Computed values

Calculations on H interstitial in an amorphous Sn-Zn mixed oxide (Sn:Zn = 1:2 by moles of metal) (154-atom sample no. 5, Fermi level at the conduction band minimum, against ½H2) with HISS (remark: a learned potential made the glass; not checked against measurements) yield a min. E_f over sites (charge state +1) of -0.71 eV and an energy of formation at the most favourable site (charge -1, only the hydride included at -1) of 0.13 eV.
With ωB97M-V//ωB97X-D3(BJ), we obtain for the gas-phase dissociation SnH3(hmds)⁺ → SnH3 + hmds⁺ (rearranged) (hmds: bis(trimethylsilyl)amido) (remark: not checked against measurements) a dissociation energy at 0 K of 1.03 eV.
With ωB97X-V, we obtain for the MoCl4 + Al(C2H5)3 → Mo(C2H5)Cl3 + Al(C2H5)2Cl ligand-exchange transition state in the gas phase (triplet path, step 2 of 2) an Al–Cl distance (bond formed in the reaction) of 2.23 Å and a MBO(Al–Cl) for the bond formed during the reaction of 0.73.
With DFT (r2SCAN), we obtain for interstitial Cl (Cl_i) diffusion in Ti2AlC (space group P63/mmc) (at the highest saddle for diffusion in three dimensions, Cl next to 3 Ti and 3 Al, host C displaced off the lattice sites) a lower Cl vibrational frequency ħω normal to the jump path in a rigid host lattice of 50 meV and an upper local-mode energy ħω_⊥ of chlorine transverse to the path (frozen host) of 50 meV.
Calculations on a 6-atom Ni cluster on Ir(111) (lowest heaped or upright form) with r2SCAN+rVV10 yield a smallest Ni-Ni separation within the cluster of 2.23 Å, a shortest bond length to surface Ir of 2.43 Å, a total Bader charge of the cluster of 1.03 e, a Σm_Hirshfeld over the cluster atoms (spin only) of 5.8 μB and an E_adh, frozen free-cluster reference (positive = bound) of 12.84 eV.
Calculations on the aqueous half-reaction [WO2F(OH)2(H2O)]⁻ + H⁺ + e⁻ ⇌ [WOF(OH)3]⁻ + H2O with PBE0-D3(BJ)/SMD//B3LYP-D4 with 12 explicit outer waters (remark: the method's mean absolute error on like measurements is 0.19 V) yield a standard reduction potential vs. SHE of -0.57 V.
With HSE06 on r2SCAN geometries, we obtain for an In atom (bonded to 5 O at 2.09 to 2.36 Å) in In-Ga-Zn oxide (amorphous, 5:1:6 metal atomic ratio) (defect-free, quenched sample 6) (remark: such values missed their lab check, which had only other elements; a learned potential made the glass) a ¹¹⁵In quadrupole coupling C_Q (eQV_zz/h) of -199 MHz.
Calculations on the reaction TiCpCl3* → Ti(cyclo[CCHCHCHCH])Cl3* + H* on Al-terminated γ-TiAl(110) precovered with 7.3 CH3 per nm² (1.37 nm² cell) with rev-vdW-DF2 (remark: the barrier may be too high, as the path starts above the reactants' lowest state; the surface itself rearranges; counts from the reactant's rearranged layer; the top may be too high, as its layer is in a higher form than the reactant's; a lower path, on which other bonds change too, may exist) yield a C-H bond length in the transition state (breaking bond) of 1.41 Å, a ν_imag of the transition state (magnitude, slab frozen) of 1102 cm-1, a net charge on the adsorbate at the saddle point (Bader partitioning) of -1.29 e and a zero-point energy correction to the forward activation energy of -0.18 eV.
With DD-RSH-CAM, we obtain for a Mn_Al center in ordered AlSb0.125As0.875 (space group F-43m) (an ordered alloy, on the 16e site with 3 As + 1 Sb neighbours at a mean 2.49 Å) (remark: a further charge may be stable; this method missed its lab check) a highest stable charge state of 0.00 e and a minimum stable charge state of -1 e.
With DFT (r2SCAN), we obtain for an In atom (with a share of the trapped electrons; neighbours O at 2.15, 2.20, 2.33 and 2.34 Å; nearest metal Ga at 2.62 Å; 2.82 Å from the defect) at interstitial H (charge -1; as a hydroxyl; nearest metals Ga at 2.3 Å, Ga at 2.7 Å, Ga at 2.7 Å, Ga at 2.7 Å and In at 2.8 Å) in amorphous In-Ga oxide (In:Ga = 1:5) (remark: such values missed their lab check, which had only other elements; a learned potential made the glass; metals trap two of the electrons, and in HSE06 such forms are almost never as stable as charge +1; includes a lasting rearrangement of the glass) a ¹¹⁵In quadrupole coupling C_Q (eQV_zz/h) of -477 MHz and an electric field gradient asymmetry parameter of 0.20.
Calculations on atomic Cl adsorbed on Si-terminated TaSi2(10-12) precovered with 11.8 Si per nm² (1.53 nm² cell) with optB88-vdW//rev-vdW-DF2 (remark: the same calculation in rev-vdW-DF2 missed its lab check on clean surfaces) yield an E_ads (negative if bound) of -3.70 eV and a change in adsorption energy relative to the clean surface (positive = weaker binding) of -0.13 eV.
With r2SCAN+rVV10, we obtain for the reaction Si-H + H2S → Si-SH + H2 of one molecule with one Si-H bond in amorphous Si40C44H60 (SiC:H, [H] = 42 at.%) (at one 1.49 Å bond picked as typical, with the attacked Si bonded to 2 H and 2 C, and the leaving H to 1 Si) (remark: the glass is a bond-switching model) a theoretical zone-center band gap of the bare supercell before adding the molecule of 2.92 eV, a theoretical zone-centre energy gap of the cell before the neighbouring molecule reacts of 2.85 eV, a theoretical E_LUMO − E_HOMO at Γ for the TS cell of 2.83 eV and a theoretical Eg (supercell, Γ, product state) of 2.87 eV.
Calculations on cyclo[CCHCH2CHCHCHCHCH]* → cyclo[CCCH2CHCHCHCHCH]* + H* on Rh(100) with r2SCAN+rVV10//rev-vdW-DF2 (remark: the same calculation in rev-vdW-DF2 missed its lab check) yield an activation barrier relative to the adsorbed reactant of 0.47 eV.
Calculations on the reaction Si-O + HBr → Si-Br + H-O of one molecule with one Si-O bond in vitreous Si4O5N2 (at one 1.66 Å bond picked as typical, with the attacked Si bonded to 3 O and 1 N, and the leaving O to 2 Si at an angle of 93° to the bond, with the molecule beside it, before it reacts) with r2SCAN+rVV10 (remark: a learned potential made the glass) yield a Si–O distance (attacked atom to leaving atom) of 1.66 Å, a distance between the attacked Si and the Br of the molecule of 3.23 Å, a separation between the incoming molecule's Br and the transferred H of 1.44 Å and an O(leaving)–H(transferred) distance of 2.91 Å.
Calculations on La on Hf's site next to Si on Hf's site in HfSiO4 (space group I41/amd) (charge -2, spin 1/2, about C1 symmetry, nucleus: O with 1 Si at 1.60 Å and 1 Hf at 2.10 Å, 2.6 Å from the atom with the most spin) with hybrid DFT (HSE06) yield a principal component of A(¹⁷O) with the smallest absolute value of -53.0 MHz, a ¹⁷O A-tensor eigenvalue of intermediate magnitude of -53.1 MHz, a largest-magnitude principal value of the ¹⁷O hyperfine tensor of -66.8 MHz and a core-polarisation term of the isotropic ¹⁷O HFCC of 2.65 MHz.
Calculations on one Ta atom adsorbed on a freestanding 1H-MoS2 monolayer bearing one upper-surface V_S, at 2% biaxial tension (where it lands from below) with r2SCAN+rVV10 yield a Bader partial charge of tantalum of 1.47 e, a Ta magnetic moment (Hirshfeld) of 0.07 μB, a total magnetisation of 1 μB, a minimum Ta–Mo separation of 2.31 Å and a minimum Ta–S separation of 2.31 Å.
With DFT (r2SCAN), we obtain for an O atom (bonded to 3 Ga and 1 Zn; to 2 Ga and 2 Zn without the defect; 3.92 Å from the defect) at an O vacancy holding two H (charge +2; as one H on metal and a hydroxyl; the missing O was bonded to 2 Ga and 1 Zn; nearest metals Ga at 1.5 Å, Zn at 2.4 Å, Ga at 2.5 Å, Zn at 3.1 Å and Zn at 3.3 Å) in amorphous Ga-Zn-O with Ga:Zn = 1:1 (remark: such values missed their lab check; a learned potential made the glass) a ¹⁷O quadrupole coupling constant (C_Q) of 2.71 MHz and an electric field gradient asymmetry parameter of 0.42.
Calculations on the band of the O-H stretch of weakly hydrogen-bonded OH bonded to Si (the higher in wavenumber of 2 such; 2 modes per cell) at the reacting site before the step O-H* + Ir(EtCp)(cod) → O-Ir(cod)* + EtCpH (cod = 1,5-cyclooctadiene) on alpha-cristobalite SiO2 (101) surface carrying 4.9 × 10¹⁴ single silanols/cm² (1.6 nm² cell) with r2SCAN+rVV10 (remark: such values missed their lab check in r2SCAN+rVV10) yield a harmonic band position averaged over modes with intensities as weights of 3773 cm-1 and a vibrational wavenumber in the harmonic approximation with hydrogen exchanged for deuterium of 2747 cm-1.
With DFT (r2SCAN), we obtain for an In atom (bonded to 6 O at 2.12 to 2.29 Å) in amorphous-phase In2O3 (defect-free, quenched sample 6) (remark: such values missed their lab check, which had only other elements; a learned potential made the glass; the sign means little, as η is near 1) a ¹¹⁵In quadrupole coupling C_Q (eQV_zz/h) of 155 MHz and an electric field gradient asymmetry parameter of 0.94.
With hybrid DFT (HSE06), we obtain for La on Hf's site next to Nb on Hf's site in monoclinic HfO2 (space group P21/c) (charge +2, spin 1, about C1 symmetry, nucleus: Nb with 7 O at 1.87 to 2.27 Å, part of the defect, 7.77 Å from the atom with the most spin) (remark: transition-metal guests' couplings missed their lab check) a ⁹³Nb Fermi contact hyperfine coupling a_iso of -0.09 MHz and an axial part (A∥ − A_iso)/2 of the niobium-93 hyperfine tensor of 0.11 MHz.
With DFT (r2SCAN), we obtain for the B_i-C_i defect pair in Ru (space group P63/mmc) (96-site supercell, 3.51 Å apart, sharing 1 host neighbour, B beside 6 Ru, C beside 6 Ru) a change in relaxation volume upon pair formation of 0.2 Å³, a max. displacement of a matrix atom of 0.14 Å, a partial charge on boron from Bader analysis of -0.04 e, a nearest B–Ru separation of 2.00 Å, a partial charge on carbon from Bader analysis of -0.84 e and a nearest C–Ru separation of 1.98 Å.
With hybrid DFT (HSE06), we obtain for a vacancy on an O site with F incorporated, near the interface of SiO2 on Si(001) (structure model 3) (5.6 Å into the amorphous SiO2 from interface 1) (remark: one site in one model) an integrated spin density in charge state 0 of 1 μB, a nearest-neighbour distance of the F atom (F–Si), q = 0 of 1.583 Å, a q_IAO(F), charge state 0 of -0.53 e and a largest atomic Hirshfeld spin population, on Si, charge state 0 of 0.65 μB.
With DFT (r2SCAN), we obtain for Al on Hf's site in HfZrO4 (space group Pc) (polar orthorhombic phase, Hf and Zr in alternate (001) planes, charge -1, C1 symmetry, atom: the defect's Al, with 6 O as neighbours) a largest wavenumber from the one-atom partial Hessian (rest of the lattice frozen) of 375 cm-1, an Einstein-oscillator wavenumber ν̃_E for one atom vibrating along its second-stiffest axis in an otherwise rigid lattice of 333 cm-1, an Einstein wavenumber along the softest principal axis (all other atoms fixed) of 328 cm-1 and a highest single-atom vibrational wavenumber in a 96-site cell with one k-point and all other atoms frozen of 374 cm-1.
Calculations on a V_Zn center in zincblende ZnSe (space group F-43m) (in its lowest form at each charge) with HSEsol (remark: not checked against measurements) yield a V_rel (q = -1, EF = VBM) of -13.1 Å³, a ΔV_rel (q = -1, EF = EC) of -23.8 Å³, a strain derivative of the defect formation energy, dE_f/dε, for biaxial tension in the (001) plane, q = -1, EF at the VBM of 45 meV/%, a strain derivative of the defect formation energy for uniaxial stress along [110] (tensile strain positive), charge state -1, EF at the VBM, minimum over defect orientations of 7 meV/% and an upper limit over orientations of the formation energy vs. tensile strain slope, uniaxial stress along [110], charge -1, Fermi energy at the valence band edge of 39 meV/%.
Calculations on the aqueous 1:1 reaction between [WO3(C6H4O2)(H2O)]²⁻ and neutral C6H6O2 yielding [WO2(C6H4O2)2]²⁻ with loss of 2 H2O (ligand, in any protonation state: catecholate) with PBE0-D3(BJ)/SMD//B3LYP-D4 with no outer waters (remark: not checked against measurements, and ωB97M-V/SMD's mean absolute error on binding constants is 9.3 log units) yield a decadic logarithm of Keq at 25 °C of 7.8.
With TASK on r2SCAN geometries, we obtain for rutile GeO2 (P42/mnm) containing 7.5×10²⁰ cm⁻³ substitutional W on Ge sites (2.08% site fraction) (periodic array of neutral dopants, at the undoped r2SCAN lattice, site symmetry mmm, no spin-orbit coupling) (remark: not checked against measurements; another form is close in energy, and other methods may prefer it) an ε̄_d(maj) − EV of the W d level in the conduction band, majority spin of 3.92 eV, a low-energy edge of the majority-spin tungsten d level in the conduction band, referenced to the valence band top of 3.92 eV, a top of the tungsten d level, majority spin, in the conduction band, above the valence band edge of 3.93 eV, a filling fraction of the majority-spin W d state in the conduction band of 0.0 % and a fraction on W of the W d level in the majority-spin conduction band of 77 %.
Calculations on antipolar o-Hf0.5Zr0.5O2 (Pbca) with 3.12% Ba cation substitution compensated by 1.56% vacancies on the O sublattice (clamped to the polar phase's (001) plane at -2% biaxial strain, in its own lowest orientation, one quasi-random Zr16Hf15BaO63 cell) with DFT-LDA (remark: not checked against measurements) yield a relative energy with respect to the ferroelectric Pca2_1 film of -45.2 meV per formula unit.
With r2SCAN+rVV10, we obtain for the etch step (*N)2SiCl2 + HF(g) → (*N)SiCl2F + *NH (HF breaking the Si-N back bond; once the site has reacted with 1 HCl; the site also has a dative bond to *NH2) on β-Si3N4(0001) with 6.0 Cl and 6.0 NH per nm² (1.50 nm² cell) (remark: includes the relief of any strain from the step before; other bonds change too) a length of the newly formed Si–F bond in the product of 1.60 Å and a length of the newly formed N–H bond in the product of 1.01 Å.
Calculations on HF-mediated Si–O bond scission in aqueous SiF3-OAl(OH)2(H2O) (a molecular model of aluminum silicate) (3 further explicit waters, etchant at 1 mol/L, associative path) with ωB97M-V/SMD//B3LYP-D4 (remark: this method missed its lab check; the metal has fewer neighbors than in many solids, so may react far more easily than its film; the metal may hold too few waters; forms with a further bridge, which can be much lower, were left out) yield a gas-phase electronic contribution to ΔG‡ at 25 °C of -15.3 kJ mol⁻¹, an implicit solvation contribution to the free energy barrier at 25 °C of 47.2 kJ mol⁻¹, a ΔZPVE term in ΔG‡ (25 °C) of 1.9 kJ mol⁻¹, a thermal enthalpy term in the activation free energy at 25 °C of -4.8 kJ mol⁻¹ and an entropic contribution (−TΔS‡) to the Gibbs free energy of activation at 25 °C of 10.0 kJ mol⁻¹.
Calculations on the reaction P(SiH3)3(g) + Cl* → P(SiH3)2* + SiH3Cl(g) (exchange with a surface group; the two bonds swap partners) at a surface Si atom on chlorine-terminated Si(001)-2×1 surface (2.36 nm² cell) with RPBE//r2SCAN+rVV10 (remark: not checked against measurements) yield a ΔE‡ relative to the adsorbed reactants of 2.72 eV, a transition state energy ETS referenced to the non-interacting reactants of 2.93 eV and a reverse energy barrier from the product state before desorption of 0.68 eV.
Calculations on the product complex of the gas-phase ligand exchange ZrCl4 + In(CH3)3 → Zr(CH3)Cl3 + In(CH3)2Cl (singlet) with ωB97X-D3(BJ) yield a r_Zr–Cl (bond cleaved in the reaction) of 2.57 Å, a Mayer bond order of the Zr–Cl bond broken in the reaction of 0.59, a r_In–C (bond cleaved in the reaction) of 4.40 Å, a Mayer bond order of the In–C bond broken in the reaction of 0.00, a Zr–C distance (bond formed in the reaction) of 2.17 Å and a MBO(Zr–C) for the bond formed during the reaction of 1.16.
With DFT (r2SCAN), we obtain for a vacancy on the Ga site near the interface of Al2SiO5 and GaN (0001) (6.1 Å into the GaN from interface 1, the Ga face, (0001), of GaN against Al2SiO5, at a site bonded to 4 N) (remark: one site in one model; a metastable level in HSE06; the defect moves or rebonds away from this site; a broken-symmetry spin state; the same calculation in HSE06 missed its lab check) a defect transition level (+2/+1) above EV of GaN of 0.62 eV.